Computed values

CuMgMn3O8 in No. 8 was studied in r2SCAN+U, where its gap slope with pressure equals 3.2 meV/GPa, its calculated gap slope with log volume equals -0.42 eV, its calculated least direct gap slope with log volume equals -0.77 eV, its log moment slope with log volume equals 0.51 and its hydrostatic bulk modulus equals 133 GPa.